DFT results

CdZnPb2Sb4 [I-4] by r²SCAN (remark: without LO-TO splitting) → highest zone-center phonon 183 cm⁻¹